crystal & case & method & shortest Br(adsorbate)-Co(surface) bond length [Å] \\
\hline
atomic Br adsorbed on bare Co(0001) & coverage 1.19 per nm² & r²SCAN+rVV10 & 2.46 \\